DFT results

When the band of the bend of CH bonded to two C and two Ru (one mode per cell) at the reacting site after the step RuCp2 → C10H9Ru* + H* (RuCp2 dissociates at a C-H bond of a ring) on Ru(0001), with a quarter layer of O in hcp hollows (2×2) (1.0 nm² cell) is calculated with GGA-PBEsol (remark: such values missed their lab check in r2SCAN+rVV10; the product may have lower forms), the ω$_{harm}$ is 701 cm⁻¹. We ran r2SCAN ΔSCF on r2SCAN+rVV10 geometries on an N atom (in a molecule with no bond to the surface; bonded to 2 C and Ta; N-C 1.44 to 1.45 Å, N-Ta 2.03 Å; one of 4 alike) of intact adsorbed Ta(NMe2)5 on hydroxylated α-Al2O3(0001), with 15.3 bridging OH per nm² (coverage 0.73 per nm²) (remark: not checked against measurements) and found that its N 1s binding energy shift with respect to N bonded to 2 C and Ta in gaseous pentakis(dimethylamido)tantalum, average of 4 such atoms is -0.77 eV, its initial-state component of the N 1s core-level shift (CLS) with respect to N bonded to 2 C and Ta in the free Ta(NMe2)5 molecule, averaged over the 4 such atoms is -0.10 eV and its ΔE$_{FS}$(N 1s) relative to N bonded to 2 C and Ta in gaseous Ta(NMe2)5, mean over 4 such atoms is -0.67 eV.